Simulation summary

* CsCl-type LiAg: PET-OMAD-S (machine-learned potential) (remark: doubtful: the cell and its end members may not have kept one structure) mixing enthalpy (reference states: Li and Ag, both in space group Im$\bar{3}$m) -200.1 meV/atom